Calculated properties

Neutral Ge on the Rh site in RhCaGe$_{2}$ (space group C2/m, No. 12) (supercell size: 32 atoms) was studied in WC, where its density of states within about 0.4 eV of the Fermi level equals 0.415 states/eV per atom.

Within SCAN+rVV10, Li$_{4}$H$_{16}$As$_{3}$PC$_{4}$O$_{12}$ (space group P1, No. 1) is found to have a calculated band gap of 5.20 eV.

The (100) surface of LuAu3 (space group Pmmn) (7.4 Å film) was studied in r2SCAN meta-GGA, where its surface energy equals 1.07 J/m2.

Within AM05, Na6CoSe4 (space group P6_3mc, hexagonal) is found to have a largest spin moment on one atom of 2.258 μB.

NiTa2Se6 (space group C2/m) was studied in PET-OMat-S (machine-learned potential) (remark: doubtful: it includes the strain energy of another functional's geometry), where its formation energy equals -0.66 eV/atom.

Within r2SCAN meta-GGA, Co substituting for Rh in Ir3Rh2 (space group I4/mmm) (1 in 10) is found to have a lattice constant a of 2.699 Å, a lattice constant c of 19.12 Å, a mean distance from the doped site to its 12 nearest neighbours of 2.691 Å and a change in volume per atom of -0.566 %.

the CoZr$_{2}$Ge$_{2}$ (010) surface (space group C2/m, No. 12) (slab thickness = 5.9 Å) was studied in r2SCAN meta-GGA, where its work function equals 4.19 eV.

Ag2SnGeTe4 (space group Fmm2) was studied in optB88-vdW, where its density of states within about 0.4 eV of the Fermi level equals 0.224 states/eV per atom.

Within HSE06 hybrid DFT, the (110) face of CuMoO$_{4}$ (copper molybdate) (space group Cmcm, No. 63) (slab thickness = 9.6 Å) is found to have a largest spin moment on one atom of 0.995 μB.

Within HSE06 hybrid DFT, tetragonal silver indium selenide is found to have a calculated widest gap near the Fermi level of 0.934 eV and a calculated gap between filled and empty levels of 0.934 eV. When it is measured, the band gap is 1.24 eV (chalcopyrite, direct).

Within r2SCAN+D3(BJ)-ATM, a sheet of MoTe$_{2}$ (molybdenum ditelluride) is found to have an electron affinity of 3.87 eV.

The (101) surface of Zr4CuGa (space group P4/mcc) (6.1 Å film) was studied in r2SCAN+rVV10, where its work function equals 3.65 eV.

A substitutional Ni impurity at the Co site in CoMnV$_{6}$ (space group P4/mmm, No. 123) (on 1 of 4 sublattice sites) was studied in r2SCAN meta-GGA, where its lattice constant a equals 4.112 Å, its lattice constant c equals 5.802 Å, its mean distance from the doped site to its 8 nearest neighbours equals 2.545 Å and its change in volume per atom equals 0.247 %.

Within HSE06 hybrid DFT, the Zr$_{2}$HfSc (001) surface (space group Pnma, No. 62) (slab thickness = 19.2 Å) is found to have a work function of 3.24 eV.

Within PET-OMat-S (machine-learned potential), CuTi$_{3}$ (space group P4/mmm, No. 123) is found to have a formation energy of -0.07 eV/atom.

Within DFT (PBEsol), Mo$_{2}$Ta$_{2}$Si$_{2}$BC$_{5}$ (space group P3m1, No. 156) (far configuration) (remark: doubtful: the cells may differ in a second way, such as a distortion that only some of them made, so their differences needn't come from the stated change) is found to have an interaction energy of the pair (negative for attraction) of 0.326 eV.